First-principles data

r2SCAN+rVV10 with independent particles and HSE06's gap, at long wavelengths predicts that InAlTe2IBr [P3m1] has a long-wavelength birefringence in the independent-particle approximation of 0.025 and an independent-particle refractive index in the long-wavelength limit of 2.38.

an independent-particle absorption spectrum (r2SCAN, shifted to HSE06's gap) predicts that AgScHfO4 [Pnma] has a long-wavelength birefringence in the independent-particle approximation of 0.060, a variation of the optical absorption onset with polarisation of 0.10 eV, an independent-particle refractive index in the long-wavelength limit of 2.09, a high-frequency dielectric constant ε∞ in the independent-particle approximation of 4.37, an abs. coeff. (589 nm) of 0.00 per μm and a birefringence Δn at 589 nm for a photon energy below the direct gap of 0.063.

r2SCAN with independent particles and HSE06's gap, at long wavelengths predicts that Cu2ZnSiTe3S [Cm] has a long-wavelength birefringence in the independent-particle approximation of 0.156 and an independent-particle refractive index in the long-wavelength limit of 2.96.

r2SCAN with independent particles and HSE06's gap, at long wavelengths gives CsAu [Fm-3m] a long-wavelength birefringence in the independent-particle approximation of 0.000 and an independent-particle refractive index in the long-wavelength limit of 2.09.

r2SCAN+rVV10 with independent particles and HSE06's gap, at long wavelengths predicts that MgSiTe5 [I-4] has a long-wavelength birefringence in the independent-particle approximation of 0.952 and an independent-particle refractive index in the long-wavelength limit of 3.49.

r2SCAN+rVV10 with independent particles and HSE06's gap, at long wavelengths gives Li2Sr5Ca10Si4S18 [R-3m] a long-wavelength birefringence in the independent-particle approximation of 0.036.

r2SCAN+U with independent particles and r2SCAN+U's gap, at long wavelengths predicts that FeMoO3 [R32] has a long-wavelength birefringence in the independent-particle approximation of 0.085 and an independent-particle refractive index in the long-wavelength limit of 2.59.

r2SCAN with independent particles and HSE06's gap, at long wavelengths gives Hg2MoO4 [C2/c] a long-wavelength birefringence in the independent-particle approximation of 0.513 and an independent-particle refractive index in the long-wavelength limit of 2.27.

r2SCAN+U with independent particles and r2SCAN+U's gap, at long wavelengths predicts that Ba2CuTaO6 [Fm-3m] has a long-wavelength birefringence in the independent-particle approximation of 0.008 and an independent-particle refractive index in the long-wavelength limit of 3.21.

r2SCAN+rVV10 with independent particles and HSE06's gap, at long wavelengths gives BaNb2O4 [Pmmn] a long-wavelength birefringence in the independent-particle approximation of 0.657 and an independent-particle refractive index in the long-wavelength limit of 2.77.

r2SCAN+rVV10 with independent particles and HSE06's gap, at long wavelengths predicts that ordered In0.5Al0.5TeI [Pc] has a long-wavelength birefringence in the independent-particle approximation of 0.036 and an independent-particle refractive index in the long-wavelength limit of 2.44.

r2SCAN+rVV10 with independent particles and HSE06's gap, at long wavelengths gives GaPHI [P3m1] a long-wavelength birefringence in the independent-particle approximation of 0.029 and an independent-particle refractive index in the long-wavelength limit of 2.41.

r2SCAN with independent particles and HSE06's gap, at long wavelengths predicts that ZnSn3O4 [Fm-3m] has a long-wavelength birefringence in the independent-particle approximation of 0.000 and an independent-particle refractive index in the long-wavelength limit of 2.53.

r2SCAN with independent particles and HSE06's gap, at long wavelengths gives ordered Cd0.8Zn0.2Se [R3m] a long-wavelength birefringence in the independent-particle approximation of 0.015 and an independent-particle refractive index in the long-wavelength limit of 2.48.

r2SCAN with independent particles and HSE06's gap, at long wavelengths predicts that GaAsHBr [P3m1] has a long-wavelength birefringence in the independent-particle approximation of 0.281 and an independent-particle refractive index in the long-wavelength limit of 2.36.

an independent-particle absorption spectrum (r2SCAN, shifted to HSE06's gap) predicts that BaLu2O4 [Pnma] has a long-wavelength birefringence in the independent-particle approximation of 0.023, a variation of the optical absorption onset with polarisation of 0.17 eV, an independent-particle refractive index in the long-wavelength limit of 1.97, a high-frequency dielectric constant ε∞ in the independent-particle approximation of 3.90, an abs. coeff. (589 nm) of 0.00 per μm and a birefringence Δn at 589 nm for a photon energy below the direct gap of 0.025.

r2SCAN with independent particles and HSE06's gap, at long wavelengths gives CuGeSbTeSe2 [R3m] a long-wavelength birefringence in the independent-particle approximation of 1.119 and an independent-particle refractive index in the long-wavelength limit of 5.71.

r2SCAN with independent particles and HSE06's gap, at long wavelengths predicts that Ag2MgO4 [I41/a] has a long-wavelength birefringence in the independent-particle approximation of 0.318 and an independent-particle refractive index in the long-wavelength limit of 2.80.

r2SCAN with independent particles and HSE06's gap, at long wavelengths predicts that Ca2AgO3 [C2/c] has a long-wavelength birefringence in the independent-particle approximation of 0.237 and an independent-particle refractive index in the long-wavelength limit of 2.49.

r2SCAN+rVV10 with independent particles and HSE06's gap, at long wavelengths predicts that Cd11Ge2Te11 [Pmm2] has a long-wavelength birefringence in the independent-particle approximation of 0.055 and an independent-particle refractive index in the long-wavelength limit of 2.89.

r2SCAN with independent particles and HSE06's gap, at long wavelengths gives K2CuCdSiAs3 [Pm] a long-wavelength birefringence in the independent-particle approximation of 1.331 and an independent-particle refractive index in the long-wavelength limit of 2.93.

r2SCAN with independent particles and HSE06's gap, at long wavelengths predicts that Ba2ZrPoO6 [Fm-3m] has a long-wavelength birefringence in the independent-particle approximation of 0.000 and an independent-particle refractive index in the long-wavelength limit of 2.18.

r2SCAN+U with independent particles and r2SCAN+U's gap, at long wavelengths predicts that AlCr3RhO12 [R-3] has a long-wavelength birefringence in the independent-particle approximation of 0.070 and an independent-particle refractive index in the long-wavelength limit of 2.62.

r2SCAN with independent particles and HSE06's gap, at long wavelengths gives Hg2WO4 [P21/c] a long-wavelength birefringence in the independent-particle approximation of 0.204 and an independent-particle refractive index in the long-wavelength limit of 2.06.